Simulation summary

MnP-type PdGe in Pnma, (010) surface, 5.4 Å film by PBE => density of states within about 0.4 eV of the Fermi level 0.452 states/eV per atom
zinc germanium dinitride in P2_1/c, #14, (010) surface plane, 9.6 Å thick film by PBEsol => electron affinity 4.42 eV
Ge2SiC3 in Cm, #8, neutral C vacancy (VC) (site 1 of 3), 36-atom cell, μi = μi(pure element) by PBE+D3(BJ) (remark: doubtful: it includes the strain energy of another functional's geometry) => formation energy 1.79 eV
SnSi7 in P3m1, As substituting for Si (site 1 of 7), 1 in 28 by PBEsol => density of states within about 0.4 eV of the Fermi level 0.149 states/eV per atom
Sc4InN5 in Immm by SevenNet-l3i5 (machine-learned potential) => bulk modulus 192 GPa
Y3Sc2InN6 in P2/m, #10, Ca-for-Sc substitution (CaSc), 1/4 substitution by PBEsol => computed widest gap near the Fermi level 0.651 eV, computed gap between filled and empty levels 0.000 eV
CdZn5S6 in P3m1, #156, neutral Zn vacancy (VZn) (site 2 of 5), supercell of 36 atoms by PBEsol => mean outward shift of the defect site's first shell of neighbours -0.090 Å, largest shift of a host atom 0.276 Å
IrCoAl2 in Fm-3m, #225, (110) surface plane, 12.4 Å thick film by PBEsol => density of states within about 0.2 eV of the Fermi level 0.412 states/eV per atom
GST-124 in R3m, #160, Bi-for-Sb substitution (BiSb) (site 2 of 2), 1/8 substitution by r2SCAN+rVV10 => lattice constant a 4.257 Å, lattice constant c 42.07 Å, mean distance from the doped site to its 6 nearest neighbours 3.125 Å, change in volume per atom 0.633 %
β-gallia in C2/m, #12, (001) surface plane, 22.6 Å thick film by PBEsol => ionization potential 6.82 eV
HfSTe in P3m1, #156, Cl-for-S substitution (ClS), 1/9 substitution by optB88-vdW => density of states within about 0.4 eV of the Fermi level 0.216 states/eV per atom
Cu3Sn in P6_3/mmc, #194, (0001) surface plane, 4.3 Å thick film by PBEsol => mean distance to the nearest neighbour 2.578 Å, distance between the film's outermost nuclei 2.463 Å, shortest distance between two atoms 2.518 Å
Ga3Al4As7 in Cm, #8, Zn-for-Ga substitution (ZnGa) (site 2 of 3), 1/9 substitution by PBE => lattice constant a 7.040 Å, lattice constant b 4.064 Å, lattice constant c 23.30 Å, mean distance from the doped site to its 4 nearest neighbours 2.467 Å, change in volume per atom -0.185 %
Ta2NbN3 in P-6, #174 by PBE => lattice constant a 5.232 Å, lattice constant c 2.921 Å
indium(II) sulfide in P6_3/mmc, #194, two-dimensional (2D) nanosheet, 3-layer-thick film by PBE+D3(BJ) => mean distance to the nearest neighbour 2.529 Å, height between the outermost atoms 21.34 Å, mean spacing of the layers 8.084 Å
SnGe3I8 in R-3m, sheet, 2 layers by rVV10 => cleavage energy 0.27 J/m²
orthorhombic TiNiSi in Pnma, (010) surface, 7.3 Å film by LDA => work function 4.56 eV
Cd2Zn2SeTe3 in Pmm2, #25 by PBE => bulk modulus 41 GPa
CaAlSi, thin film exposing the (11-20) face, thickness ≈ 10 Å, indices referred to the ordered cell, Sr substituted for the outermost Ca by PBE => density of states within about 0.2 eV of the Fermi level 0.430 states/eV per atom
Si5C4Ge in Cm, Bi substituting for Si (site 2 of 5), 1 in 15 by rev-vdW-DF2 (remark: doubtful: it includes the strain energy of another functional's geometry) => substitution energy 5.09 eV
ZrNbN2 in P-6m2, #187, C-for-N substitution (CN), 1/18 substitution by r2SCAN => substitution energy 1.49 eV
cubic Mo4GaS8, (001) surface plane, 9.7 Å thick film by SevenNet-0 (machine-learned potential) => surface energy 0.34 J/m²
PdPtBrCl3, two-dimensional (2D) nanosheet by PBEsol => computed band gap 1.27 eV
ScGaN2 in P3m1, #156, (11-20) surface plane, 6.7 Å thick film by r2SCAN => surface energy 1.49 J/m²
InGaN2 in P3m1, #156, (11-20) surface plane, 8.4 Å thick film by HSE06@PBE => ionization potential 6.14 eV
TiNiGeSi in Pmn2_1, #31, (100) surface plane, 3.8 Å thick film by PBEsol => work function 4.56 eV
Si5Ge2C in P-42m, #111 by LDA => transverse speed of sound in a polycrystal 4.502 km/s, elastic Debye temperature 575.1 K
In3AlGa2Se6, two-dimensional (2D) nanosheet by PBEsol => hole mass (harmonic mean over directions) 2.732 m_e, energy of mixing from InGaSe2 and InAlSe2 as such sheets -2.784 meV/atom
bismoclite (bismuthyl chloride), two-dimensional (2D) nanosheet, 1-layer by HSE06@PBE => computed band gap 3.78 eV [experimental value: bulk BiOCl (tetragonal, P4/nmm): band gap 3.2 eV]
Sn4S5Se3 in Pm, #6, two-dimensional (2D) nanosheet, 2-layer-thick film by HSE06 (remark: doubtful) => ionization potential 6.59 eV
Cu2WS2Se2 in Fmm2, #42, two-dimensional (2D) nanosheet, 1-layer by MACE-MPA-0+D3(BJ) (machine-learned potential) => formation energy -0.22 eV per atom
Ge2Sb4SeSTe6, two-dimensional (2D) nanosheet by PBEsol (remark: doubtful) => electron affinity 4.10 eV